Calculated properties

Formula & Space group & System & Theory & Remark & Result & experiment \\
\hline
TiNbSi$_{4}$ & F222, orthorhombic & (110) face, 4.2 Å thin film & PBE & doubtful & density of states within about 0.2 eV of the Fermi level 0.754 states/eV per atom & - \\
Al$_{2}$Cu & P$\bar{3}$m1, trigonal & (10$\bar{1}$0) face, 12.3 Å thin film & PBE & - & work function 4.08 eV & - \\
CoAgAl$_{2}$ & P4/mmm, tetragonal & -2.4% biaxial strain in the (001) plane, indexed on the ordered cell & PBEsol & - & lattice constant a 2.786 Å; lattice constant c 6.953 Å & - \\
Si$_{2}$CGe & Cm, monoclinic & - & PBEsol & - & density of states within about 0.4 eV of the Fermi level 0.129 states/eV per atom & - \\
TiSi (titanium monosilicide) & P6$_{3}$/mmc, hexagonal & (10$\bar{1}$0) face, 5.9 Å thin film & r2SCAN & - & work function 4.50 eV & - \\
TiMo$_{3}$S$_{8}$ & P$\bar{6}$m2, hexagonal & - & r2SCAN+rVV10 & - & lattice constant a 3.210 Å; lattice constant c 24.64 Å & - \\
C & Fd-3m & (111) surface, 10.3 Å film, hydrogen-capped & LDA & - & surface energy relative to the bulk and H2 molecules -1.064 J/m² & - \\
SiGe & Pmm2, orthorhombic & (010) face, hydrogen-terminated film, 5.9 Å thick & HSE06@PBE & - & calculated band gap 2.25 eV & Si0.5Ge0.5 (alloy, amorphous): optical gap = 1.43 eV (film, hydrogenated a-Si,Ge:H, about 50 at.% Ge, magnetron sputtered, Tauc plot) \\
MgSi & P-1 & (010) surface, 17.3 Å film & r2SCAN & - & work function 3.06 eV & - \\
WTiMoS6 & P3m1 & - & r2SCAN & doubtful: it includes the strain energy of another functional's geometry & formation energy -1.09 eV/atom & - \\
trigonal Te & P3121 & (10-11) surface, 8.4 Å film & PBEsol & - & mean distance to the nearest neighbour 2.755 Å; distance between the film's outermost nuclei 8.853 Å; shortest distance between two atoms 2.653 Å & - \\
Al$_{3}$GaN$_{4}$ & - & sheet & PET-OMat-S (machine-learned potential) & - & highest zone-centre vibration of the computed cell 868.1 cm⁻¹ & - \\